Simulation summary

orthorhombic antipolar ZrO2 (space group No. 61, Pbca) containing calcium on 3.12% of its cation sites and charge-balancing oxygen vacancies on 1.56% of its O sites, in-plane cell vectors of the polar phase's (111) plane scaled by -1% biaxial strain, own orientation of lowest energy, one special quasi-random Zr31CaO63 cell by r2SCAN+rVV10 (remark: not checked against measurements) => total energy relative to the ferroelectric orthorhombic (Pca2_1) film -15.4 meV per formula unit
orthorhombic antipolar ZrO2 (space group No. 61, Pbca) containing barium on 3.12% of its cation sites and charge-balancing oxygen vacancies on 1.56% of its O sites, in-plane cell vectors of the polar phase's (111) plane scaled by -2% biaxial strain, own orientation of lowest energy, one special quasi-random Zr31BaO63 cell by PBEsol (remark: not checked against measurements) => total energy relative to the ferroelectric orthorhombic (Pca2_1) film -23.1 meV per formula unit
monoclinic (P21/c) ZrO2 with Ti on 6.25% of the cation sites, clamped to the polar phase's (111) plane at +1% biaxial strain, in its own lowest orientation, one quasi-random Zr30Ti2O64 cell by HSE06 on r2SCAN+rVV10 geometries (remark: not checked against measurements) => total energy relative to the ferroelectric orthorhombic (Pca2_1) film 23.1 meV per formula unit
antipolar orthorhombic (Pbca) Hf0.5Zr0.5O2 with Y on 6.25% of the cation sites and compensating vacancies on 1.56% of the O sites, clamped to the polar phase's (001) plane at +2% biaxial strain, in its own lowest orientation, one quasi-random Hf15Zr15Y2O63 cell by LDA (remark: not checked against measurements) => total energy relative to the ferroelectric orthorhombic (Pca2_1) film -23.5 meV per formula unit
orthorhombic antipolar ZrO2 (space group No. 61, Pbca) containing yttrium on 6.25% of its cation sites and charge-balancing oxygen vacancies on 1.56% of its O sites, in-plane cell vectors of the polar phase's (001) plane scaled by -2% biaxial strain, own orientation of lowest energy, one special quasi-random Zr30Y2O63 cell by PBEsol (remark: not checked against measurements) => total energy relative to the ferroelectric orthorhombic (Pca2_1) film -35.8 meV per formula unit
Ce-doped Pbcn Hf0.5Zr0.5O2 (6.25 cat.% Ce), in-plane cell vectors of the polar phase's (111) plane scaled by +3% biaxial strain, own orientation of lowest energy, one special quasi-random Hf15Zr15Ce2O64 cell by r2SCAN+rVV10 (remark: not checked against measurements) => total energy relative to the ferroelectric orthorhombic (Pca2_1) film 45.0 meV per formula unit
charge-compensated Sc-doped tetragonal ZrO2 (P42/nmc) with Sc on 6.25% of cation sites and vacancies on 1.56% of O sites, in-plane cell vectors of the polar phase's (111) plane scaled by 0% biaxial strain, own orientation of lowest energy, one special quasi-random Zr30Sc2O63 cell by PBEsol (remark: the same calculation in r2SCAN+rVV10 missed its lab check) => total energy relative to the ferroelectric orthorhombic (Pca2_1) film 11.5 meV per formula unit
P21/c phase of HfO2, film constrained in plane to the (001) net of the polar phase, biaxially strained by +1%, in its own energetically favored orientation by HSE06 on r2SCAN+rVV10 geometries (remark: not checked against measurements) => total energy relative to the ferroelectric orthorhombic (Pca2_1) film -60.8 meV per formula unit
Ge-doped antipolar orthorhombic Pbca ZrO2 with 6.25% of the cation sites occupied by Ge, in-plane cell vectors of the polar phase's (001) plane scaled by +2% biaxial strain, own orientation of lowest energy, one special quasi-random Zr30Ge2O64 cell by HSE06 on r2SCAN+rVV10 geometries (remark: not checked against measurements) => total energy relative to the ferroelectric orthorhombic (Pca2_1) film 54.7 meV per formula unit
polar orthorhombic (Pca21) HfO2 with Ti on 6.25% of the cation sites, clamped to the polar phase's (111) plane at +3% biaxial strain, in its own lowest orientation, one quasi-random Hf30Ti2O64 cell by r2SCAN+rVV10 (remark: not checked against measurements) => total energy relative to the ferroelectric orthorhombic (Pca2_1) film 0.0 meV per formula unit
Al-substituted polar orthorhombic Hf0.5Zr0.5O2 with Al on 6.25% of cation sites and 1.56% of the O sites vacant to compensate it, in-plane cell vectors of the polar phase's (001) plane scaled by -3% biaxial strain, own orientation of lowest energy, one special quasi-random Hf15Zr15Al2O63 cell by r2SCAN (remark: not checked against measurements) => total energy relative to the ferroelectric orthorhombic (Pca2_1) film -54.3 meV per formula unit
noncentrosymmetric orthorhombic Pca2₁ polymorph of Hf0.5Zr0.5O2, in-plane cell vectors of the polar phase's (111) plane scaled by -3% biaxial strain, own orientation of lowest energy, one special quasi-random Hf16Zr16O64 cell by HSE06 on r2SCAN+rVV10 geometries (remark: not checked against measurements) => total energy relative to the ferroelectric orthorhombic (Pca2_1) film -0.9 meV per formula unit
monoclinic (P21/c) ZrO2 with Y on 6.25% of the cation sites and Nb on 6.25% of the cation sites, clamped to the polar phase's (001) plane at 0% biaxial strain, in its own lowest orientation, one quasi-random Zr28Y2Nb2O64 cell by r2SCAN (remark: not checked against measurements) => total energy relative to the ferroelectric orthorhombic (Pca2_1) film -36.6 meV per formula unit
tetragonal (P42/nmc) ZrO2 with Mg on 3.12% of the cation sites and compensating vacancies on 1.56% of the O sites, clamped to the polar phase's (001) plane at -2% biaxial strain, in its own lowest orientation, one quasi-random Zr31MgO63 cell by HSE06 on r2SCAN+rVV10 geometries (remark: the same calculation in r2SCAN+rVV10 missed its lab check) => total energy relative to the ferroelectric orthorhombic (Pca2_1) film 12.1 meV per formula unit
polar orthorhombic (Pca21) Hf0.5Zr0.5O2 with Ca on 3.12% of the cation sites and compensating vacancies on 1.56% of the O sites, clamped to the polar phase's (001) plane at +3% biaxial strain, in its own lowest orientation, one quasi-random Zr16Hf15CaO63 cell by HSE06 on r2SCAN+rVV10 geometries (remark: not checked against measurements) => total energy relative to the ferroelectric orthorhombic (Pca2_1) film -24.9 meV per formula unit
charge-compensated Gd-doped tetragonal Hf0.5Zr0.5O2 (P42/nmc) with Gd on 6.25% of cation sites and vacancies on 1.56% of O sites, in-plane cell vectors of the polar phase's (111) plane scaled by +3% biaxial strain, own orientation of lowest energy, one special quasi-random Hf15Zr15Gd2O63 cell by PBEsol (remark: the same calculation in r2SCAN+rVV10 missed its lab check; the tetragonal cell is distorted, and is tetragonal only on average) => total energy relative to the ferroelectric orthorhombic (Pca2_1) film -7.0 meV per formula unit
strontium-doped ZrO2, monoclinic P21/c polymorph, 3.12% cation-site substitution, 1.56% of O sites vacant as compensation, in-plane cell vectors of the polar phase's (001) plane scaled by +1% biaxial strain, own orientation of lowest energy, one special quasi-random Zr31SrO63 cell by r2SCAN (remark: not checked against measurements) => total energy relative to the ferroelectric orthorhombic (Pca2_1) film -34.6 meV per formula unit
monoclinic (P21/c) Hf0.5Zr0.5O2 with Ti on 6.25% of the cation sites, clamped to the polar phase's (111) plane at -1% biaxial strain, in its own lowest orientation, one quasi-random Hf15Zr15Ti2O64 cell by HSE06 on r2SCAN+rVV10 geometries (remark: not checked against measurements; the monoclinic phase is strongly distorted) => total energy relative to the ferroelectric orthorhombic (Pca2_1) film -20.4 meV per formula unit
silicon-doped ZrO2 in the polar Pca2_1 phase, Si on 6.25% of cation sites, in-plane cell vectors of the polar phase's (111) plane scaled by 0% biaxial strain, own orientation of lowest energy, one special quasi-random Zr30Si2O64 cell by PBEsol (remark: not checked against measurements) => total energy relative to the ferroelectric orthorhombic (Pca2_1) film 0.0 meV per formula unit
charge-compensated Al-doped tetragonal HfO2 (P42/nmc) with Al on 6.25% of cation sites and vacancies on 1.56% of O sites, in-plane cell vectors of the polar phase's (001) plane scaled by 0% biaxial strain, own orientation of lowest energy, one special quasi-random Hf30Al2O63 cell by LDA (remark: the same calculation in r2SCAN+rVV10 missed its lab check; the tetragonal cell is distorted, and is tetragonal only on average) => total energy relative to the ferroelectric orthorhombic (Pca2_1) film 23.9 meV per formula unit
antipolar orthorhombic (Pbca) Hf0.5Zr0.5O2 with Mg on 3.12% of the cation sites and compensating vacancies on 1.56% of the O sites, clamped to the polar phase's (001) plane at -3% biaxial strain, in its own lowest orientation, one quasi-random Zr16Hf15MgO63 cell by HSE06 on r2SCAN+rVV10 geometries (remark: not checked against measurements) => total energy relative to the ferroelectric orthorhombic (Pca2_1) film -82.8 meV per formula unit
P21/c monoclinic phase of Hf0.5Zr0.5O2 with Ge dopants occupying 6.25% of cation sites, in-plane cell vectors of the polar phase's (111) plane scaled by +1% biaxial strain, own orientation of lowest energy, one special quasi-random Hf15Zr15Ge2O64 cell by r2SCAN (remark: not checked against measurements; the monoclinic phase is strongly distorted) => total energy relative to the ferroelectric orthorhombic (Pca2_1) film 19.9 meV per formula unit
polar orthorhombic (Pca21) HfO2 with Sr on 3.12% of the cation sites and compensating vacancies on 1.56% of the O sites, clamped to the polar phase's (111) plane at -1% biaxial strain, in its own lowest orientation, one quasi-random Hf31SrO63 cell by r2SCAN+rVV10 (remark: not checked against measurements) => total energy relative to the ferroelectric orthorhombic (Pca2_1) film 0.0 meV per formula unit
tetragonal (P42/nmc) ZrO2 doped with 6.25 at.% Ce (cation basis), in-plane cell vectors of the polar phase's (001) plane scaled by -1% biaxial strain, own orientation of lowest energy, one special quasi-random Zr30Ce2O64 cell by PBEsol (remark: the same calculation in r2SCAN+rVV10 missed its lab check) => total energy relative to the ferroelectric orthorhombic (Pca2_1) film 12.4 meV per formula unit
noncentrosymmetric orthorhombic Pca2₁ polymorph of ZrO2, film constrained in plane to the (001) net of the polar phase, biaxially strained by -2%, in its own energetically favored orientation by RPA@r2SCAN on r2SCAN+rVV10 geometries (remark: not checked against measurements) => total energy relative to the ferroelectric orthorhombic (Pca2_1) film -14.3 meV per formula unit
tetragonal (P42/nmc) HfO2 with Si on 6.25% of the cation sites, clamped to the polar phase's (111) plane at +1% biaxial strain, in its own lowest orientation, one quasi-random Hf30Si2O64 cell by LDA (remark: the same calculation in r2SCAN+rVV10 missed its lab check; the tetragonal cell is distorted, and is tetragonal only on average) => total energy relative to the ferroelectric orthorhombic (Pca2_1) film -10.0 meV per formula unit
polar orthorhombic (Pca21) HfO2 with Ca on 3.12% of the cation sites and compensating vacancies on 1.56% of the O sites, clamped to the polar phase's (111) plane at 0% biaxial strain, in its own lowest orientation, one quasi-random Hf31CaO63 cell by HSE06 on r2SCAN+rVV10 geometries (remark: not checked against measurements) => total energy relative to the ferroelectric orthorhombic (Pca2_1) film 0.0 meV per formula unit
Si-doped antipolar orthorhombic Pbca Hf0.5Zr0.5O2 with 6.25% of the cation sites occupied by Si, in-plane cell vectors of the polar phase's (111) plane scaled by -2% biaxial strain, own orientation of lowest energy, one special quasi-random Hf15Zr15Si2O64 cell by r2SCAN+rVV10 (remark: not checked against measurements) => total energy relative to the ferroelectric orthorhombic (Pca2_1) film 4.5 meV per formula unit
cerium-doped HfO2 in the polar Pca2_1 phase, Ce on 6.25% of cation sites, in-plane cell vectors of the polar phase's (001) plane scaled by +2% biaxial strain, own orientation of lowest energy, one special quasi-random Hf30Ce2O64 cell by HSE06 on r2SCAN+rVV10 geometries (remark: not checked against measurements) => total energy relative to the ferroelectric orthorhombic (Pca2_1) film -10.7 meV per formula unit
polar orthorhombic (Pca21) ZrO2 with Gd on 6.25% of the cation sites and compensating vacancies on 1.56% of the O sites, clamped to the polar phase's (111) plane at 0% biaxial strain, in its own lowest orientation, one quasi-random Zr30Gd2O63 cell by r2SCAN+rVV10 (remark: not checked against measurements) => total energy relative to the ferroelectric orthorhombic (Pca2_1) film -0.3 meV per formula unit
Mg-substituted polar orthorhombic HfO2 with Mg on 3.12% of cation sites and 1.56% of the O sites vacant to compensate it, in-plane cell vectors of the polar phase's (111) plane scaled by +1% biaxial strain, own orientation of lowest energy, one special quasi-random Hf31MgO63 cell by LDA (remark: not checked against measurements) => total energy relative to the ferroelectric orthorhombic (Pca2_1) film 0.0 meV per formula unit
Ba-substituted polar orthorhombic HfO2 with Ba on 3.12% of cation sites and 1.56% of the O sites vacant to compensate it, in-plane cell vectors of the polar phase's (111) plane scaled by +2% biaxial strain, own orientation of lowest energy, one special quasi-random Hf31BaO63 cell by PBEsol (remark: not checked against measurements) => total energy relative to the ferroelectric orthorhombic (Pca2_1) film 0.0 meV per formula unit